First-principles data

PtS$_8$Sn$_3$ (space group R$\bar{3}$m); LAK; m$_e$*: 0.48 m_0
O$_3$PSc (space group R3m); DFT-PBEsol (remark: doubtful); m$_e$*: 3.01 m_0
orthorhombic Cl$_3$CsPb (space group Pnma); DFT-PBEsol; m$_e$*: 0.82 m_0
Ag$_3$Br$_6$Cl$_2$I (space group C2/m); TASK; m$_e$*: 0.29 m_0
I$_2$NbSSe (space group P$\bar{1}$), 2D form, 1 ML; rVV10; m$_e$*: 0.98 m_0
Hf2PtNiSi2 (space group R3m); r2SCAN-L (remark: doubtful); m$_e$*: 1.03 m_0
BrCaI$_2$Rb (space group P2$_1$/m); r2SCAN+SOC; m$_e$*: 0.79 m_0
Li4ZnN2 (space group R-3m); DFT (r2SCAN); m$_e$*: 0.62 m_0
ordered ZnSn$_{0.5}$Ge$_{0.5}$As$_2$ (space group I$\bar{4}$); DFT (r2SCAN); m$_e$*: 0.03 m_0
B$_2$F$_2$O$_3$Pb (space group P31m); r2SCAN+rVV10; m$_e$*: 0.96 m_0
CuOSSc (space group R$\bar{3}$m); DFT (LDA); m$_e$*: 1.30 m_0
ordered Cd$_{0.4}$Zn$_{0.6}$Se$_{0.4}$Te$_{0.6}$ (space group Cm); DFT (r2SCAN); m$_e$*: 0.10 m_0
KScSeTe (space group R3m); HLE17; m$_e$*: 1.04 m_0
Ba$_3$OS$_4$Si (space group R3m); r2SCAN+D3(BJ); m$_e$*: 0.73 m_0
AgCl$_6$Cs$_2$Ir (space group Fm$\bar{3}$m); optB88-vdW; m$_e$*: 0.38 m_0
Te2SeSO8 (space group Cm); DFT (r2SCAN); m$_e$*: 0.57 m_0